We ran G0W0 from r²SCAN on cubic RbMgF3 (start: r²SCAN) and found that its smallest direct quasiparticle gap from G0W0 on top of r2SCAN is 12.38 eV and its energy difference between the lowest direct and fundamental quasiparticle gaps (G₀W₀, r²SCAN starting point) is 0.15 eV.